formula  system  functional  remark  ionisation potential from the bulk valence band maximum averaged over the two faces [eV]
m-HfO2 (001) slab in vacuum (P21/c, 6 cation layers)  H2O coverage of 2 per 26 Å² on each side  one-shot HSE06 on r2SCAN+rVV10 orbitals and geometries  this method missed its lab check; sensitive to the arrangement of H; the k-mesh can miss a band edge  7.01